Computed values

(110)-oriented Mo5Nb4Ti surface [P4/mmm, #123], t_film = 6.8 Å by r2SCAN+rVV10+SOC (remark: doubtful: it includes the strain energy of another functional's geometry) => surface energy γ 2.99 J/m²
RuPd3Si4 [Pm] by r2SCAN => heat of formation -0.57 eV/atom
CaLaN4 [C2], neutral La-on-Ca antisite, 24-atom cell by PBEsol => electronic density of states near the Fermi level (within about 0.4 eV) 0.449 states/eV per atom
NiBa3O4 [R-3c, #167] by HSE06 => computed widest band gap in the vicinity of the Fermi level 3.529 eV, computed energy of the lowest unoccupied state relative to the highest occupied state 3.529 eV, maximum spin magnetic moment on a single atom 1.516 μ_B
NbHfSrBaO6 [F-43m, #216], F incorporated on the O sublattice (F_O), 1 out of 24 by r2SCAN => electronic density of states near the Fermi level (within about 0.4 eV) 0.287 states/eV per atom
(10-11)-oriented Ni7Mo6 surface [R-3m, #166], t_film = 12.1 Å by TM => work function Φ 4.50 eV
ordered Sc2S0.5Te2.5 [P-1, #2], As incorporated on the Te sublattice (As_Te) (site 1 of 3), 1 out of 15 by r2SCAN => substitutional energy 0.78 eV
Al4NP3 [R3m, #160], Sb incorporated on the P sublattice (Sb_P) (site 3 of 3), 1 out of 12 by HSE06 (remark: doubtful: it includes the strain energy of another functional's geometry) => substitutional energy 2.16 eV
(110)-oriented AlInScY surface [F-43m, #216], t_film = 5.0 Å by v2-sregTM => electronic density of states near the Fermi level (within about 0.2 eV) 0.990 states/eV per atom
NiTi2 [Fd-3m, #227], Hf incorporated on the Ti sublattice (Hf_Ti) (6-fold site), 1 out of 16 by rev-vdW-DF2 => electronic density of states near the Fermi level (within about 0.4 eV) 1.438 states/eV per atom
thortveitite-type Ca2As2O7 [C2/m], (110) surface, 16.6 Å film by r2SCAN-L (remark: doubtful: the cells may differ in a second way, such as a distortion that only some of them made, so their differences needn't come from the stated change) => EA 2.50 eV
Al5NAs4 [Cm, #8], neutral F interstitial (F_i), 30-site supercell, all Δμ = 0 relative to the elemental phases by SevenNet-l3i5 (machine-learned potential) => defect formation enthalpy ΔH_f -4.18 eV
Pt2ZrSe4Te2 [P3m1, #156], neutral Zr-site vacancy (V_Zr), 36-site supercell, all Δμ = 0 relative to the elemental phases by HSE06+D3(BJ) (remark: doubtful: it includes the strain energy of another functional's geometry) => defect formation enthalpy ΔH_f 5.55 eV
W4TaS9Te [R3m, #160], neutral F interstitial (F_i), supercell of 45 atoms by r2SCAN+rVV10 (remark: doubtful: the cells may differ in a second way, such as a distortion that only some of them made, so their differences needn't come from the stated change) => electronic density of states near the Fermi level (within about 0.4 eV) 0.199 states/eV per atom
CoRhMo2 [P4/mmm, #123], W incorporated on the Mo sublattice (W_Mo), 1 out of 16 by HSE06 => electronic density of states near the Fermi level (within about 0.4 eV) 0.429 states/eV per atom
Ti2V2SiC2 [C2/m] by r2SCAN => electronic density of states near the Fermi level (within about 0.4 eV) 0.585 states/eV per atom
NiNbSi2 [P4/nmm, #129] by MACE-MPA-0 (machine-learned potential) => heat of formation -0.61 eV/atom
(010)-oriented Sn3CuAu2 surface [Cmcm, #63], t_film = 11.2 Å by PET-OMAD-S (machine-learned potential) => surface energy γ 0.68 J/m²
(100)-oriented PtCaH4 surface [Immm, #71], t_film = 3.9 Å by HISS+SOC => computed band gap E_g 3.99 eV
Sc2Ru3Al [Cmmm], (100) surface, 10.8 Å film by r2SCAN+SOC (remark: doubtful: it includes the strain energy of another functional's geometry) => surface energy γ 2.15 J/m²
lithium thiogallate [I-42d, #122] by PBEsol (remark: doubtful) => ⟨d_NN⟩ 2.329 Å, lattice parameter c 10.29 Å, Ga–neighbour distance averaged over the 4 closest atoms 2.299 Å
Pb2SrTe2Se [Immm, #71] by r2SCAN => elastic-constant Debye temperature T_D 188.9 K
Pd6YSb4 [P-6m2, #187] by PBEsol => electronic density of states near the Fermi level (within about 0.4 eV) 0.440 states/eV per atom
Mo2NbTaS8 [Pmm2, #25], neutral S self-interstitial (S_i), 24-site supercell, all Δμ = 0 relative to the elemental phases by rev-vdW-DF2 (remark: doubtful: it includes the strain energy of another functional's geometry) => defect formation enthalpy ΔH_f 1.82 eV